Simulation summary

At the r2SCAN with HSE06 band edges level, the Ag vacancy in Ag2SO3 in P21/c, #14 (site 4e at 0.07 0.02 0.2) (remark: further charges may be stable) shows a unpaired electrons (charge 0) of 1 and a unpaired electrons (charge -1) of 0.00.

At the r2SCAN with HSE06 band edges level, a substitutional Co impurity at the Zr site in monoclinic ZrO2 shows a unpaired electrons (charge +3) of 0.00, a unpaired electrons (charge +2) of 1, a unpaired electrons (charge +1) of 2, a unpaired electrons (charge 0) of 1, a unpaired electrons (charge -1) of 4 and a unpaired electrons (charge -2) of 3.